Computed values

Formula  Space group  System  Functional  net μ_spin per cell [Bohr magnetons]  Highest spin moment of any atom [Bohr magnetons]
triclinic CaCuW₂O₈  P1̄  point defect Cu_W⁰, 36-atom cell  vdW-DF-C09  2  0.797